DFT results

monoclinic NaBiHf2O6 (space group #12), neutral vacancy on the O sublattice (2-fold site), 30-atom supercell by DD-r2SCANH → computed largest energy gap near the Fermi level 3.135 eV, computed occupied-unoccupied gap 3.135 eV
monoclinic BaSrGeSe4 (space group #11) by HSE06 → computed largest energy gap near the Fermi level 2.537 eV, computed occupied-unoccupied gap 2.537 eV
rhombohedral Li2PdTeO6 (space group #146) by HSE06 → computed largest energy gap near the Fermi level 3.685 eV, computed occupied-unoccupied gap 3.685 eV
hexagonal Mg2Ge3O8 (space group #186), neutral vacancy on the O sublattice (next to 3 Ge and 1 Mg), 26-atom supercell by DD-r2SCANH → computed largest energy gap near the Fermi level 3.640 eV, computed occupied-unoccupied gap 3.640 eV